compound; symmetry; case; functional; remark; result
a-InGaZnO (In:Ga:Zn = 1:2:1); -; "Ga atom (bonded to 4 O; 3.28 Å from the defect) at an O vacancy holding two H (charge +2; as one H on metal and a hydroxyl; the missing O was bonded to 1 In, 2 Ga and 1 Zn; nearest metals Zn at 1.8 Å, In at 2.0 Å, Ga at 2.4 Å, Ga at 2.8 Å and Ga at 3.2 Å)"; r2SCAN; "not checked against measurements; a learned potential made the glass; includes a lasting rearrangement of the glass; without the cell's charged background, about 0.2 eV higher per unit of positive charge; with the core hole its sign may differ"; "initial-state contribution to the Ga 1s binding energy shift from the average over Ga atoms in the defect-free film 0.23 eV; change in the atom's initial-state Ga 1s binding energy on introducing the defect 0.03 eV"
cation–anion codoped Pca2₁ ZrO2 (Ga on 6.25% of cation sites, F on 3.12% of anion sites); -; zero pressure, single Zr30Ga2O62F2 SQS realization, uniform (no nucleation or domain walls) switching via Pbcm with through-plane O displacement past the cations; PBEsol; "the same calculation in r2SCAN+rVV10 missed its lab check; real films switch at far lower fields"; "ideal coercive field from the steepest point of the switching energy profile, forward 11.7 MV/cm; backward-switching intrinsic Ec, from the steepest gradient of the energy–polarization path 11.7 MV/cm"
gas-phase dissociative ionization e⁻ + BBr3(PMe3) → BBr3⁺ + PMe3 + 2 e⁻; -; -; B2GP-PLYP-D3(BJ)//ωB97X-D3(BJ); not checked against measurements; 0 K thermochemical threshold energy 11.95 eV
the reaction RhO(MeCp)* → RhO* + (MeCp)* on Rh(111); -; -; optB88-vdW//rev-vdW-DF2; this method puts whole depositions too far uphill; reaction energy relative to isolated adsorbed species, without coadsorbate interactions 0.25 eV
SrAu2; Imma; r2SCAN structure, axes a < b < c; HSE06 + Boltzmann transport with a constant mean free path; not checked against measurements; "transverse orbital magnetoresistance ratio averaged over three axes for field times mean free path of 100 T nm 2.2 %; transverse orbital magnetoresistance ratio averaged over three axes for field times mean free path of 1000 T nm 49 %; orbital Δρ/ρ (B ∥ I, three-axis average, Bℓ = 100 T nm) 0.99 %; orbital Δρ/ρ (B ∥ I, three-axis average, Bℓ = 1000 T nm) 16 %"
Cu; Fm-3m; cleavage through a sheet of interstitial H in the (111) plane, 6.03 H per nm² or 1 per 3 primitive cells of the plane, neutral cell, cut between atomic planes 2.06 Å apart; r2SCAN; not checked against measurements; relaxed cleavage energy (sum over both faces) 2.41 J/m2
wurtzite-phase AlN in which 2.08% of the anions are replaced by carbon and 2.08% by oxygen; -; variable-cell relaxation to zero stress, Al48CN46O supercell; LDA; the same calculation in r2SCAN+rVV10 missed its lab check; "high-frequency dielectric constant perpendicular to the c axis 4.46; ε∞ (E ∥ c) 4.70"
F on O's site in amorphous In-Zn oxide (In:Zn = 1:1); -; charge -1, as a fluoride ion, with two electrons trapped near it, with F bonded to Zn at 2.00 Å, In at 2.19 Å, Zn at 2.43 Å; r2SCAN; "a learned potential made the glass; in a larger cell the conduction band may take its electrons"; "wavenumber of the highest harmonic normal mode of the defect in a frozen host 332 cm-1; q_Bader of that F -0.80 e"